With r²SCAN+rVV10, we obtain for amorphous La59Nb41 oxide (remark: a learned potential made the glass; this method failed its lab check; its conductivities tend to be low) a thermal conductivity (Allen-Feldman, 100 K) of 0.387 W/m·K, a thermal conductivity (Allen-Feldman, 150 K) of 0.506 W/m·K, a thermal conductivity (Allen-Feldman, 200 K) of 0.590 W/m·K, a thermal conductivity (Allen-Feldman, 250 K) of 0.650 W/m·K, a thermal conductivity (Allen-Feldman, 400 K) of 0.745 W/m·K and a thermal conductivity (Allen-Feldman, 500 K) of 0.774 W/m·K.